First-principles data

Calculations on bis(ethylcyclopentadienyl)ruthenium adsorbed on a full inhibitor layer of butyltrihydroxysilane (bound by Si(nBu)(OH)3 + H* → SiC4H11O2* + H2O; 2.8 per nm²), less one molecule per cell, on amorphous SiO₂ with 4.1×10¹⁴ OH/cm² (surface cell area 1.45 nm²) with transition-state theory on r2SCAN+rVV10 (remark: not checked against measurements; one patch of a glass that a learned potential made; the slab has a lower form; with estimated vibrations) yield an Arrhenius Ea for molecular desorption at 250 °C of 0.93 eV, a log10 of the prefactor of molecular desorption in s⁻¹ at 250 °C of 18.2, a log10 k_des (k_des in s⁻¹) for desorption of the intact molecule at 150 °C of 7.2, a log10 k_des (k_des in s⁻¹) for desorption of the intact molecule at 250 °C of 9.3 and a log10 k_des (k_des in s⁻¹) for desorption of the intact molecule at 350 °C of 10.7.
With transition-state theory on r2SCAN+rVV10, we obtain for HfCl4 adsorbed on a full inhibitor layer of bis(dimethylamino)dimethylsilane (bound by SiMe2(NMe2)2 + H* → SiC4H12N* + C2H7N; 2.3 per nm²), less one molecule per cell, on hydroxylated m-ZrO₂(1̄11) surface (4.5 bridging OH/nm²) (surface cell area 1.33 nm²) (remark: not checked against measurements; with estimated vibrations) an Arrhenius Ea for molecular desorption at 250 °C of 3.18 eV, a log10 of the prefactor of molecular desorption in s⁻¹ at 250 °C of 17.3, a log10 k_des (k_des in s⁻¹) for desorption of the intact molecule at 150 °C of -20.6, a log10 k_des (k_des in s⁻¹) for desorption of the intact molecule at 250 °C of -13.3 and a log10 k_des (k_des in s⁻¹) for desorption of the intact molecule at 350 °C of -8.4.
Calculations on Mo(CO)6 adsorbed on a full inhibitor layer of trichloro(propyl)silane (bound by Si(nPr)Cl3 → SiC3H7* + 3 Cl*; 1.3 per nm²) on clean W(110) (surface cell area 1.48 nm²) with transition-state theory on r2SCAN+rVV10 (remark: not checked against measurements; the adsorbed molecule has taken so much charge that it has all but reacted; the inhibitors move aside, over an unknown barrier; with estimated vibrations) yield an Arrhenius Ea for molecular desorption at 250 °C of 3.54 eV, a log10 of the prefactor of molecular desorption in s⁻¹ at 250 °C of 19.5, a log10 k_des (k_des in s⁻¹) for desorption of the intact molecule at 150 °C of -22.6, a log10 k_des (k_des in s⁻¹) for desorption of the intact molecule at 250 °C of -14.6 and a log10 k_des (k_des in s⁻¹) for desorption of the intact molecule at 350 °C of -9.1.
With transition-state theory on optB88-vdW//r2SCAN+rVV10, we obtain for WF6 adsorbed on Cu₂O(100) with 5.6 bridging OH/nm² (model of native copper oxide) (surface cell area 1.43 nm²) (remark: not checked against measurements) an Arrhenius Ea for molecular desorption at 250 °C of 0.51 eV, a log10 k_des (k_des in s⁻¹) for desorption of the intact molecule at 150 °C of 10.8, a log10 k_des (k_des in s⁻¹) for desorption of the intact molecule at 250 °C of 12.0 and a log10 k_des (k_des in s⁻¹) for desorption of the intact molecule at 350 °C of 12.8.
With transition-state theory on r2SCAN+rVV10, we obtain for tricarbonyl(trimethylenemethane)ruthenium adsorbed on a full inhibitor layer of CF3COOH (bound by CF3COOH → C2O2F3* + ½ H2; 5.6 per nm²), less one molecule per cell, on bare TiN(100) (1.78 nm² cell) (remark: not checked against measurements; its electronic state is in doubt; with estimated vibrations) an Arrhenius Ea for molecular desorption at 250 °C of 0.58 eV, a log10 of the prefactor of molecular desorption in s⁻¹ at 250 °C of 17.6, a log10 k_des (k_des in s⁻¹) for desorption of the intact molecule at 150 °C of 10.6, a log10 k_des (k_des in s⁻¹) for desorption of the intact molecule at 250 °C of 12.0 and a log10 k_des (k_des in s⁻¹) for desorption of the intact molecule at 350 °C of 12.9.
Calculations on benzoic acid adsorbed on clean Ru(0001) (surface cell area 1.01 nm²) with transition-state theory on r2SCAN+rVV10 yield an Arrhenius Ea for molecular desorption at 250 °C of 3.49 eV, a log10 of the prefactor of molecular desorption in s⁻¹ at 250 °C of 19.4, a log10 k_des (k_des in s⁻¹) for desorption of the intact molecule at 150 °C of -22.2, a log10 k_des (k_des in s⁻¹) for desorption of the intact molecule at 250 °C of -14.2, a log10 k_des (k_des in s⁻¹) for desorption of the intact molecule at 350 °C of -8.8 and a log10 k_des (k_des in s⁻¹) for desorption of the intact molecule at 450 °C of -5.0.
Calculations on 1-hexene adsorbed on amorphous Al₂O₃ with 7.2×10¹⁴ OH/cm² (surface cell area 1.11 nm²) with transition-state theory on ωB97M-V//r2SCAN+rVV10 (remark: not checked against measurements; one patch of a glass that a learned potential made; the slab has a lower form) yield an Arrhenius Ea for molecular desorption at 250 °C of 0.68 eV, a log10 k_des (k_des in s⁻¹) for desorption of the intact molecule at 150 °C of 8.8, a log10 k_des (k_des in s⁻¹) for desorption of the intact molecule at 250 °C of 10.3, a log10 k_des (k_des in s⁻¹) for desorption of the intact molecule at 350 °C of 11.4 and a log10 k_des (k_des in s⁻¹) for desorption of the intact molecule at 450 °C of 12.1.
Calculations on MoO2Cl2 adsorbed on a full inhibitor layer of 1,3-dimethylimidazol-2-ylidene (bound by IMe → C5H7N2* + ½ H2; 2.6 per nm²) on bare Mo(110) (1.54 nm² cell) with transition-state theory on optB88-vdW//r2SCAN+rVV10 (remark: not checked against measurements; the inhibitors move aside, over an unknown barrier; with estimated vibrations) yield an Arrhenius Ea for molecular desorption at 400 °C of 1.42 eV, a log10 k_des (k_des in s⁻¹) for desorption of the intact molecule at 250 °C of 4.4, a log10 k_des (k_des in s⁻¹) for desorption of the intact molecule at 400 °C of 7.5 and a log10 k_des (k_des in s⁻¹) for desorption of the intact molecule at 550 °C of 9.5.
Calculations on hydridodimethylaluminium adsorbed on amorphous Si3N4 with 4.3 NH2 and 4.3 NH per nm² (1.16 nm² cell) with transition-state theory on rev-vdW-DF2//r2SCAN+rVV10 (remark: not checked against measurements; one patch of a glass that a learned potential made; the slab has a lower form) yield an Arrhenius Ea for molecular desorption at 250 °C of 1.58 eV, a log10 k_des (k_des in s⁻¹) for desorption of the intact molecule at 150 °C of 0.0, a log10 k_des (k_des in s⁻¹) for desorption of the intact molecule at 250 °C of 3.6, a log10 k_des (k_des in s⁻¹) for desorption of the intact molecule at 350 °C of 6.0 and a log10 k_des (k_des in s⁻¹) for desorption of the intact molecule at 450 °C of 7.8.
With transition-state theory on rev-vdW-DF2//r2SCAN+rVV10, we obtain for MoCl5 adsorbed on a full inhibitor layer of acetic acid (bound by AcOH + OH* → C2H3O2* + H2O; 6.7 per nm²), less one molecule per cell, on amorphous HfO2 with 6.7 OH per nm² (1.19 nm² cell) (remark: not checked against measurements; one patch of a glass that a learned potential made; with estimated vibrations) an Arrhenius Ea for molecular desorption at 400 °C of 1.14 eV, a log10 k_des (k_des in s⁻¹) for desorption of the intact molecule at 250 °C of 8.0, a log10 k_des (k_des in s⁻¹) for desorption of the intact molecule at 400 °C of 10.5 and a log10 k_des (k_des in s⁻¹) for desorption of the intact molecule at 550 °C of 12.1.
With transition-state theory on rev-vdW-DF2//r2SCAN+rVV10, we obtain for HfCl4 adsorbed on a full inhibitor layer of acetic acid (bound by AcOH + OH* → C2H3O2* + H2O; 3.9 per nm²) on amorphous Ta2O5 with 4.7 OH per nm² (1.27 nm² cell) (remark: not checked against measurements; one patch of a glass that a learned potential made; the slab has a lower form; with estimated vibrations) an Arrhenius Ea for molecular desorption at 250 °C of 1.54 eV, a log10 k_des (k_des in s⁻¹) for desorption of the intact molecule at 150 °C of -1.4, a log10 k_des (k_des in s⁻¹) for desorption of the intact molecule at 250 °C of 2.2 and a log10 k_des (k_des in s⁻¹) for desorption of the intact molecule at 350 °C of 4.5.
Calculations on bis(ethylcyclopentadienyl)ruthenium adsorbed on a full inhibitor layer of hexafluoroacetylacetone (enol) (bound by Hhfac → C5HO2F6* + ½ H2; 2.7 per nm²), less one molecule per cell, on clean Cu(111) (surface cell area 1.48 nm²) with transition-state theory on optB88-vdW//r2SCAN+rVV10 (remark: not checked against measurements; the inhibitors move aside, over an unknown barrier; with estimated vibrations) yield an Arrhenius Ea for molecular desorption at 250 °C of 1.40 eV, a log10 k_des (k_des in s⁻¹) for desorption of the intact molecule at 150 °C of 1.5, a log10 k_des (k_des in s⁻¹) for desorption of the intact molecule at 250 °C of 4.7 and a log10 k_des (k_des in s⁻¹) for desorption of the intact molecule at 350 °C of 6.9.